Computed values

crystal; space group; case; experiment; theory; remark; enthalpy of formation [eV per atom]
Mn2W3Sn; Cmmm; -; -; r2SCAN; -; 0.27
MgNi2Al; P63/mmc; -; -; RPA@r2SCAN; -; -0.30
SrCaPb2S4; Imma; -; -; HSE06; -; -1.40
TiFeCoGa; F4̄3m; -; -; AM05; -; -0.53
Mg2Hg5STe6; Cm; -; -; HSE06; -; -0.49
NbCu₂; I4/mmm; -; -; PBEsol; -; 0.06
In₂B₂PSb₃; R3m; -; -; r2SCAN; -; 0.27
CoNi₄Au₃; Cmmm; -; -; r2SCAN; -; 0.13
Pb₂STe; R3m; ordered, space group R3m, 38% unlike pairs; -; HSE06; -; -0.49
MoVS3Se; Pm; -; -; r2SCAN+rVV10; -; -0.89
Ir3GaC; Pm-3m; -; -; HSE06; -; 0.24
ScTl₃C₃; P6₃/mmc; -; -; r2SCAN; -; 0.97
CaYLi₂Sn₂; P3̄m1; -; -; PET-OMat-S (machine-learned potential); -; -0.62
Ta₂CoIrSi₂; P4̄m2; -; -; r2SCAN; -; -0.70
CaAgSb; P-6m2; -; -; PBEsol; -; -0.67
ZrPtGe₄; P2/m; -; -; PBEsol; -; -0.17
Ir5Co7; P3m1; -; -; LDA; "not the ground state; doubtful: it includes the strain energy of another functional's geometry"; 0.08
SrZrO₃; R3̄c; -; SrZrO3 (Pnma): formation enthalpy -1767.3 kJ/mol (298 K); r2SCAN; -; -3.64
AgCu2Sn4; R-3m; -; -; LDA; -; 0.05
HfV₃Pb₂C₂; P3m1; -; -; r2SCAN; -; -0.37
Zr₃TaC₂N₂; R3̄m; -; -; vdW-DF-cx; doubtful: it includes the strain energy of another functional's geometry; -1.46
CaNi₂Al; P4/mmm; -; -; HSE06; -; -0.24
Ta₄SnC₂Te; P6̄m2; -; -; MS2; doubtful: it includes the strain energy of another functional's geometry; -0.32
Y₂AuIr; Fm3̄m; -; -; HSE06; doubtful: it includes the strain energy of another functional's geometry; -0.90